First-principles data

Q: What does PBE give for a neutral missing aluminum atom (site 1 of 4) in Al8LaK (C2/m) (30-atom cell)?
A: The mean radial shift ⟨Δr⟩ of the defect's first neighbours (negative if inward) is -0.369 angstrom and the max. displacement of host atoms is 0.500 angstrom.